DFT results

crystal	case	theory	remark	adiabatic ionization energy [eV]
gaseous ScCl2(NMe3)	name: dichloro(trimethylamine)scandium	ωB97M-V//ωB97X-D3(BJ)	not checked against measurements	5.92